Calculated properties

According to HSE06 on r2SCAN geometries, an O atom (bonded to 1 Ga and 2 Zn at 1.81 to 1.96 Å) in amorphous In-Ga-Zn-O (In:Ga:Zn = 1:3:6) (melt-quench model no. 4, without defects) (remark: such values missed their lab check; a learned potential made the glass) has a quadrupole coupling C_Q of ¹⁷O of 5.00 MHz.
According to scalar-relativistic r2SCAN, the C + Ca system (two neutral atoms in free space) (lowest state identified, negative values mean the calcium end is negative) has a dipole moment (1.4 Å apart) of 6.68 D, a dipole moment (1.5 Å apart) of 7.10 D, a dipole moment (1.6 Å apart) of 7.57 D, a dipole moment (1.8 Å apart) of 7.07 D and a dipole moment (2 Å apart) of 2.22 D.
According to ωB97X-D3(BJ), the gas-phase reaction SiCl(CH3)3 + SiH3OSiOSiH3 → Si(CH3)3(SiCl(OSiH3)2) (second reactant: a molecular model of a twofold Si, which is a silylene; surface modeled: silica) has a Si-Cl distance (broken bond, in the product) of 3.60 Å, a Si-Cl Mayer bond order (broken bond, in the product) of 0.00, a Si-Si distance (new bond in the product) of 2.32 Å, a Si-Si Mayer bond order (new bond in the product) of 0.89, a Si-Cl distance (new bond in the product) of 2.08 Å and a Si-Cl Mayer bond order (new bond in the product) of 1.07.
At the optB88-vdW//rev-vdW-DF2 level, the reaction SiC* → C* + Si* on Si-terminated CoSi2(111) (remark: the same calculation in rev-vdW-DF2 missed its lab check) shows an activation barrier from the adsorbed reactant of 0.98 eV.
According to rev-vdW-DF2, incoming H atom adsorbed on Mo(110) with 7.1 CO per nm² already on the surface (in-plane cell area 1.12 nm²) has a net Bader charge on the adsorbate of -0.41 e, a work function change on adsorption of -0.06 eV and a highest harmonic wavenumber of the adsorbate of 1244 cm-1.
At the B3LYP-D4/C-PCM with no outer waters level, aqueous [CeF6]²⁻ (octahedral, singlet) shows a highest harmonic wavenumber of 475 cm-1.
According to PBEsol on rescaled r2SCAN geometries, a freestanding NW (wire axis ∥ [110], D = 0.57 nm) of Al1 Ru1 (space group Pm-3m, no. 221) (periodic Al4Ru4 cell of 8 atoms, competing spin-polarized solution, site moments reaching 0.15 μ_B and adding up to 0.46 μ_B per cell) (remark: functionals differ widely on its moments; its moments gain little, and may vanish with more k-points) has a relative energy per 8-atom cell (above its spin state with moments of up to 0.06 μB that sum to 0.2 μB) of 0.003 eV.
At the r2SCAN-D4/SMD//B3LYP-D4 level, the cleavage of the Si–O bond by H2SO4 in water for the SiF3-OSiH3 cluster model of SiO2 (1 M pre-complexed etchant, +3 explicit H2O, associative route) (remark: this method missed its lab check) shows a Gibbs energy barrier at 25 °C (largest rise from the reactants or any minimum reached first) of 62.9 kJ/mol and a log10 of the Eyring rate per bond in s⁻¹ (25 °C, 1 mol/L of preassociated etchant) of 1.8.
According to r2SCAN-D4/SMD//B3LYP-D4, the aqueous reaction of H2O2 with Ge(GeH3)F2-GeH3 (a model cluster for germanium) that oxidizes the Ge–Ge bond (stepwise oxidative pathway, 1 M etchant, 3 added explicit waters) (remark: this method missed its lab check; ωB97M-V's barriers for Ge and SiGe are far above those from measured etch rates) has a Gibbs energy barrier at 25 °C (largest rise from the reactants or any minimum reached first) of 69.1 kJ/mol and a log10 of the Eyring rate per bond in s⁻¹ (25 °C, 1 mol/L of etchant) of 0.7.
According to hybrid DFT (HSE06), an added F atom (bonded to 1 C at 1.33 Å; 1.7 Å into the amorphous SiO2 from the interface at the Si face (0001) of 4H-SiC) at a C dangling bond (backed by three Si, a C adatom over a second-layer C) with added F (charge 0; 1.1 Å into the amorphous SiO2 from the interface at the Si face (0001) of 4H-SiC) in a stack of SiO2 on the {0001} faces of 4H-SiC (remark: one small model of the interface) has an intrinsic-atomic-orbital (IAO) charge of F (ground state) of -0.26 e.
At the transition-state theory on r2SCAN+rVV10 level, the reaction MoCl5 → MoCl4* + Cl* on bare NiAl(110) (0.92 nm² cell, gas at 10 Pa) (remark: this method missed its lab check on sticking probabilities; a higher saddle may lie on the way; an upper limit; no saddle was found) shows a log10 of the reaction probability per collision (250 °C) of 0.0.
At the DFT (r2SCAN) level, an O atom (bonded to 1 In, 1 Ga and 1 Zn; 3.91 Å from the defect) at an O vacancy holding two H (charge +2; as one H on metal and a hydroxyl; the missing O was bonded to 2 In and 1 Ga; nearest metals Ga at 1.7 Å, In at 2.1 Å, Zn at 3.2 Å, In at 3.3 Å and Zn at 3.4 Å) in amorphous In-Ga-Zn-O (In:Ga:Zn = 5:1:6) (remark: such values missed their lab check; a learned potential made the glass) shows a quadrupole coupling C_Q of ¹⁷O of -4.74 MHz and a field-gradient asymmetry η of 0.79.
According to LAK on r2SCAN geometries, a Ga atom (bonded to 4 O at 1.83 to 1.92 Å) in amorphous In-Ga-Zn oxide (In:Ga:Zn = 2:1:2) (defect-free, quenched sample 3) (remark: such values missed their lab check; a learned potential made the glass; the sign means little, as η is near 1) has a quadrupole coupling C_Q of ⁷¹Ga of 15.5 MHz.
At the transition-state theory on r2SCAN+rVV10 level, the reaction O-H* + HfI4 → O-HfI3* + HI at a full inhibitor layer of butylphosphonic acid (bound by BuPO3H2 + OH* → PC4H10O3* + H2O; 3.4 per nm²), less one molecule per cell, on non-crystalline SiO2 with 4.1 surface OH groups per square nanometer (surface cell area 1.45 nm², p = 10 Pa) (remark: not checked against measurements; an unconfirmed saddle; one patch of a glass that a learned potential made; the separated products may be too high; the slab has a lower form; with estimated vibrations) shows a log10 of the net rate per site in s⁻¹, ignoring competing reactions (150 °C) of -4.8, a log10 of the net rate per site in s⁻¹, ignoring competing reactions (250 °C) of -1.3 and a log10 of the net rate per site in s⁻¹, ignoring competing reactions (350 °C) of 1.0.
At the r2SCAN + defect scattering theory level, a substitutional Be atom (BeRu) in Ru (space group P63/mmc, no. 194) shows a residual resistivity in the dilute limit (averaged over directions) of 6.78 μΩ cm per at.%, a residual resistivity in the dilute limit (along a) of 7.16 μΩ cm per at.% and a residual resistivity in the dilute limit (along c) of 6.03 μΩ cm per at.%.
At the r2SCAN ΔSCF level, an O–P defect pair (OC–PSi) in 4H-SiC (4H polytype, charge +1, on the Si site with 4 C at 1.88 to 1.89 Å and the C site with 4 Si at 1.88 to 1.90 Å, atom: O with 3 Si at 1.78 to 1.82 Å, part of the defect) (remark: such values missed their lab check) shows a core-level O 1s binding-energy shift (relative to O on C's site at charge +2) of -1.25 eV, an initial-state part of the O 1s shift (relative to O on C's site at charge +2) of -1.81 eV and a final-state (screening) part of the O 1s shift (relative to O on C's site at charge +2) of 0.56 eV.